amorphous La2Si2O7, reaction La-O + HBr → La-Br + H-O of one molecule with one La-O bond, at one 2.41 Å bond picked for a low transition state, with the attacked La bonded to 7 O, and the leaving O to 1 Si and 2 La at angles of 97° and 121° to the bond
functional: r2SCAN+rVV10
remark: this method missed its lab check on reaction energies; a learned potential made the glass; other bonds change too; the search is unsure in glasses with a metal; the molecule falls apart with no barrier; the attacked bond doesn't fully break
Gibbs free energy of reaction at 25 °C with each gas at 1 bar: -0.82 eV
Gibbs free energy of reaction at 400 °C with each gas at 1 bar: -0.24 eV
Gibbs free energy of reaction at 900 °C with each gas at 1 bar: 0.50 eV

a-CaMgSi2O6, reaction Ca-O + NH3 → Ca-NH2 + H-O of one molecule with one Ca-O bond, typical Ca–O bond of 2.36 Å, with 6 O around the attacked Ca and 1 Si, 1 Mg and 1 Ca on the leaving O, at angles of 104° and 129° to the bond
functional: r2SCAN+rVV10
remark: this method missed its lab check on reaction energies; a learned potential made the glass; other bonds change too; the search is unsure in glasses with a metal; the attacked bond doesn't fully break
Gibbs free energy of reaction at 25 °C with each gas at 1 bar: 2.28 eV
Gibbs free energy of reaction at 400 °C with each gas at 1 bar: 2.93 eV
Gibbs free energy of reaction at 900 °C with each gas at 1 bar: 3.74 eV

amorphous As2Se3, reaction As-Se + HF → As-F + H-Se of one molecule with one As-Se bond, at one 2.43 Å bond picked for a low product, with the attacked As bonded to 3 Se, and the leaving Se to 2 As at an angle of 88° to the bond
functional: r2SCAN+rVV10
remark: this method missed its lab check on reaction energies; a learned potential made the glass
Gibbs free energy of reaction at 25 °C with each gas at 1 bar: 0.38 eV
Gibbs free energy of reaction at 400 °C with each gas at 1 bar: 0.89 eV
Gibbs free energy of reaction at 900 °C with each gas at 1 bar: 1.52 eV

BPSG with an atomic ratio B:P:Si = 3:2:14 (modeled as Si28B6P4O75), reaction Si-O + H2S → Si-SH + H-O of one molecule with one Si-O bond, scission of a representative 1.62 Å bond, with 4 O around the attacked silicon and 2 Si subtending 143° at the leaving oxygen
functional: r2SCAN+rVV10
remark: this method missed its lab check on reaction energies; the glass is a bond-switching model
Gibbs free energy of reaction at 25 °C with each gas at 1 bar: 2.22 eV
Gibbs free energy of reaction at 400 °C with each gas at 1 bar: 2.83 eV
Gibbs free energy of reaction at 900 °C with each gas at 1 bar: 3.60 eV

SiOCN glass (H atomic fraction 11%, model stoichiometry Si40O40N18C10H14), reaction Si-O + CH3OH → Si-OCH3 + H-O of one molecule with one Si-O bond, scission of a representative 1.62 Å bond, with 2 O and 2 N around the attacked silicon and 2 Si subtending 130° at the leaving oxygen
functional: r2SCAN+rVV10
remark: this method missed its lab check on reaction energies; the glass is a bond-switching model
Gibbs free energy of reaction at 25 °C with each gas at 1 bar: 1.85 eV
Gibbs free energy of reaction at 400 °C with each gas at 1 bar: 2.59 eV
Gibbs free energy of reaction at 900 °C with each gas at 1 bar: 3.54 eV

amorphous SiOₓ with x = 1.75 (modelled as Si40O70), reaction Si-Si + HBr → Si-Br + H-Si of one molecule with one Si-Si bond, at one 2.32 Å bond picked for a low transition state, with the attacked Si bonded to 3 O and 1 Si, and the leaving Si to 3 O and 1 Si at angles of 104°, 114° and 115° to the bond
functional: r2SCAN+rVV10
remark: this method missed its lab check on reaction energies; the glass is a bond-switching model; other bonds change too
Gibbs free energy of reaction at 25 °C with each gas at 1 bar: 0.66 eV
Gibbs free energy of reaction at 400 °C with each gas at 1 bar: 1.25 eV
Gibbs free energy of reaction at 900 °C with each gas at 1 bar: 2.01 eV

a-Y2O3, reaction Y-O + HCl → Y-Cl + H-O of one molecule with one Y-O bond, one typical reaction site, bond length 2.16 Å, first shell of the attacked Y: 5 O, of the leaving O: 4 Y at 103°, 116° and 137° to the bond
functional: r2SCAN+rVV10
remark: this method missed its lab check on reaction energies; a learned potential made the glass; other bonds change too; the search is unsure in glasses with a metal; the molecule falls apart with no barrier; the attacked bond doesn't fully break; includes a lasting rearrangement of the glass
Gibbs free energy of reaction at 25 °C with each gas at 1 bar: 0.24 eV
Gibbs free energy of reaction at 400 °C with each gas at 1 bar: 0.85 eV
Gibbs free energy of reaction at 900 °C with each gas at 1 bar: 1.64 eV

a-GeSe, reaction Ge-Se + NH3 → Ge-NH2 + H-Se of one molecule with one Ge-Se bond, at a typical bond of length 2.4 Å, where the Ge under attack has 2 Se and 2 Ge neighbors and the departing Se has 2 Ge, at 96° to the bond
functional: r2SCAN+rVV10
remark: this method missed its lab check on reaction energies; a learned potential made the glass; other bonds change too; the attacked bond doesn't fully break
Gibbs free energy of reaction at 25 °C with each gas at 1 bar: 1.74 eV
Gibbs free energy of reaction at 400 °C with each gas at 1 bar: 2.35 eV
Gibbs free energy of reaction at 900 °C with each gas at 1 bar: 3.12 eV

a-MgAl2O4, reaction Mg-O + HF → Mg-F + H-O of one molecule with one Mg-O bond, one representative site: d(Mg–O) = 2.32 Å, attacked Mg neighbors 6 O, leaving O neighbors 2 Al + 2 Mg, ∠Mg–O–X = 84°, 91°, 134° from this bond
functional: r2SCAN+rVV10
remark: this method missed its lab check on reaction energies; a learned potential made the glass; other bonds change too; the search is unsure in glasses with a metal; the molecule falls apart with no barrier
Gibbs free energy of reaction at 25 °C with each gas at 1 bar: -0.24 eV
Gibbs free energy of reaction at 400 °C with each gas at 1 bar: 0.35 eV
Gibbs free energy of reaction at 900 °C with each gas at 1 bar: 1.12 eV

a-SrTiO3, reaction Ti-O + HF → Ti-F + H-O of one molecule with one Ti-O bond, at one 1.8 Å bond picked as typical, with the attacked Ti bonded to 4 O, and the leaving O to 1 Ti and 4 Sr at angles of 83°, 86°, 106° and 120° to the bond
functional: r2SCAN+rVV10
remark: this method missed its lab check on reaction energies; a learned potential made the glass; other bonds change too; the search is unsure in glasses with a metal; the molecule falls apart with no barrier; the attacked bond doesn't fully break
Gibbs free energy of reaction at 25 °C with each gas at 1 bar: -0.29 eV
Gibbs free energy of reaction at 400 °C with each gas at 1 bar: 0.30 eV
Gibbs free energy of reaction at 900 °C with each gas at 1 bar: 1.05 eV

amorphous ZnSnO3, reaction Sn-O + H2O → Sn-OH + H-O of one molecule with one Sn-O bond, at one 2.15 Å bond picked for a low transition state, with the attacked Sn bonded to 6 O, and the leaving O to 2 Sn and 1 Zn at angles of 102° and 103° to the bond
functional: r2SCAN+rVV10
remark: this method missed its lab check on reaction energies; a learned potential made the glass; other bonds change too; the search is unsure in glasses with a metal; the attacked bond doesn't fully break
Gibbs free energy of reaction at 25 °C with each gas at 1 bar: 0.41 eV
Gibbs free energy of reaction at 400 °C with each gas at 1 bar: 1.09 eV
Gibbs free energy of reaction at 900 °C with each gas at 1 bar: 1.95 eV

a-Al3O3N, reaction Al-O + NH3 → Al-NH2 + H-O of one molecule with one Al-O bond, one 1.98 Å Al-O bond singled out for a low TS, attacked Al center bearing 4 O and 1 N, outgoing O attached to 3 Al with its other bonds 89° and 138° from the one that breaks
functional: r2SCAN+rVV10
remark: this method missed its lab check on reaction energies; a learned potential made the glass; other bonds change too; the search is unsure in glasses with a metal; the attacked bond doesn't fully break
Gibbs free energy of reaction at 25 °C with each gas at 1 bar: 1.03 eV
Gibbs free energy of reaction at 400 °C with each gas at 1 bar: 1.67 eV
Gibbs free energy of reaction at 900 °C with each gas at 1 bar: 2.49 eV

a-La2O3, reaction La-O + H2O → La-OH + H-O of one molecule with one La-O bond, one typical reaction site, bond length 2.35 Å, first shell of the attacked La: 6 O, of the leaving O: 4 La at 92°, 100° and 159° to the bond
functional: r2SCAN+rVV10
remark: this method missed its lab check on reaction energies; a learned potential made the glass; other bonds change too; the search is unsure in glasses with a metal; the molecule splits at another bond first; the attacked bond doesn't fully break
Gibbs free energy of reaction at 25 °C with each gas at 1 bar: -1.20 eV
Gibbs free energy of reaction at 400 °C with each gas at 1 bar: -0.57 eV
Gibbs free energy of reaction at 900 °C with each gas at 1 bar: 0.22 eV

non-crystalline SiO2 with 1 mol of OH per 6 mol of Si (simulation cell Si36O75H6), reaction Si-O + CH3OH → Si-OCH3 + H-O of one molecule with one Si-O bond, one site chosen for a low-lying TS, d(Si–O) = 1.63 Å, ∠Si–O–Si = 136°, 4 O on the attacked Si, 2 Si on the leaving O
functional: r2SCAN+rVV10
remark: this method missed its lab check on reaction energies; the glass is a bond-switching model
Gibbs free energy of reaction at 25 °C with each gas at 1 bar: 0.39 eV
Gibbs free energy of reaction at 400 °C with each gas at 1 bar: 1.02 eV
Gibbs free energy of reaction at 900 °C with each gas at 1 bar: 1.80 eV

amorphous SnO2, reaction Sn-O + HBr → Sn-Br + H-O of one molecule with one Sn-O bond, at one 2.05 Å bond picked as typical, with the attacked Sn bonded to 6 O, and the leaving O to 3 Sn at angles of 102° and 130° to the bond
functional: r2SCAN+rVV10
remark: this method missed its lab check on reaction energies; a learned potential made the glass; other bonds change too; the search is unsure in glasses with a metal; includes a lasting rearrangement of the glass
Gibbs free energy of reaction at 25 °C with each gas at 1 bar: 3.23 eV
Gibbs free energy of reaction at 400 °C with each gas at 1 bar: 3.87 eV
Gibbs free energy of reaction at 900 °C with each gas at 1 bar: 4.70 eV

hydrogenated amorphous silicon carbon nitride (SiCN:H) with 21 at.% H (model composition Si46N32C26H28), reaction Si-H + HBr → Si-Br + H2 of one molecule with one Si-H bond, one 1.49-Å bond, selected as giving a low product energy, whose attacked Si carries 1 H, 2 N and 1 C and whose leaving H carries 1 Si
functional: r2SCAN+rVV10
remark: this method missed its lab check on reaction energies; the glass is a bond-switching model; this glass's gap and easiest reactions may be those of defects
ΔG_rxn (25 °C, gas-phase byproduct, each gas at 1 bar): -1.13 eV
ΔG_rxn (400 °C, gas-phase byproduct, each gas at 1 bar): -1.04 eV
ΔG_rxn (900 °C, gas-phase byproduct, each gas at 1 bar): -0.95 eV

amorphous TiO2, reaction Ti-O + CH3OH → Ti-OCH3 + H-O of one molecule with one Ti-O bond, at one 1.95 Å bond picked as typical, with the attacked Ti bonded to 6 O, and the leaving O to 3 Ti at angles of 107° and 135° to the bond
functional: r2SCAN+rVV10
remark: this method missed its lab check on reaction energies; a learned potential made the glass; other bonds change too; the search is unsure in glasses with a metal; the attacked bond doesn't fully break
Gibbs free energy of reaction at 25 °C with each gas at 1 bar: 3.19 eV
Gibbs free energy of reaction at 400 °C with each gas at 1 bar: 3.99 eV
Gibbs free energy of reaction at 900 °C with each gas at 1 bar: 5.01 eV